Computed values

PBEsol + Boltzmann transport predicts that D019 Al3Y in P63/mmc (remark: the same calculation in r2SCAN missed its lab check) has a ρ<sub>a</sub>(673 K), phonon-limited of 59.2 μΩ·cm, a ρ<sub>c</sub>(673 K), phonon-limited of 29.1 μΩ·cm and a phonon-limited electrical resistivity at 673 K, averaged over directions of 44.0 μΩ·cm. PBEsol + Boltzmann transport gives hexagonal Au<sub>2</sub>InGa<sub>2</sub> in P6<sub>3</sub>/mmc, #194 (remark: the same calculation in r2SCAN missed its lab check) a ρ<sub>a</sub>(673 K), phonon-limited of 22.7 μΩ·cm, a ρ<sub>c</sub>(673 K), phonon-limited of 48.5 μΩ·cm and a phonon-limited electrical resistivity at 673 K, averaged over directions of 27.6 μΩ·cm. RPBE + Boltzmann transport predicts that tetragonal LuPd<sub>2</sub>Si<sub>2</sub> in I4/mmm, #139 (remark: the same calculation in r2SCAN missed its lab check) has a ρ<sub>a</sub>(673 K), phonon-limited of 57.2 μΩ·cm, a ρ<sub>c</sub>(673 K), phonon-limited of 25.0 μΩ·cm and a phonon-limited electrical resistivity at 673 K, averaged over directions of 40.0 μΩ·cm. PBEsol + Boltzmann transport predicts that MoP in P-6m2 (remark: the same calculation in r2SCAN missed its lab check) has a ρ<sub>a</sub>(673 K), phonon-limited of 28.5 μΩ·cm, a ρ<sub>c</sub>(673 K), phonon-limited of 21.5 μΩ·cm and a phonon-limited electrical resistivity at 673 K, averaged over directions of 25.7 μΩ·cm. RPBE + Boltzmann transport predicts that orthorhombic scandium digermanide in Cmcm, #63 (remark: the same calculation in r2SCAN missed its lab check) has a ρ<sub>a</sub>(673 K), phonon-limited of 48.9 μΩ·cm, a phonon-limited electrical resistivity along b at 673 K of 70.0 μΩ·cm, a ρ<sub>c</sub>(673 K), phonon-limited of 33.6 μΩ·cm and a phonon-limited electrical resistivity at 673 K, averaged over directions of 46.5 μΩ·cm. PBEsol + Boltzmann transport predicts that δ-dinickel silicide (remark: the same calculation in r2SCAN missed its lab check) has a ρ<sub>a</sub>(673 K), phonon-limited of 40.1 μΩ·cm, a phonon-limited electrical resistivity along b at 673 K of 34.4 μΩ·cm, a ρ<sub>c</sub>(673 K), phonon-limited of 42.1 μΩ·cm and a phonon-limited electrical resistivity at 673 K, averaged over directions of 38.6 μΩ·cm. r2SCAN + Boltzmann transport predicts that hexagonal PdBi in P6<sub>3</sub>/mmc, #194 (remark: this method missed its lab check) has a ρ<sub>a</sub>(673 K), phonon-limited of 24.4 μΩ·cm, a ρ<sub>c</sub>(673 K), phonon-limited of 31.2 μΩ·cm and a phonon-limited electrical resistivity at 673 K, averaged over directions of 26.4 μΩ·cm. RPBE + Boltzmann transport predicts that η2-CuAl in C2/m (remark: the same calculation in r2SCAN missed its lab check) has a xx component of the phonon-limited resistivity tensor at T = 673 K, a direction of 16.2 μΩ·cm, a phonon-limited resistivity at 673 K, yy component, along b of 11.1 μΩ·cm, a ρ<sub>zz</sub> at 673 K (phonon-limited) of 13.4 μΩ·cm, an electron–phonon-limited resistivity ρ<sub>xz</sub>(673 K) of 1.81 μΩ·cm and a phonon-limited electrical resistivity at 673 K, averaged over directions of 13.1 μΩ·cm.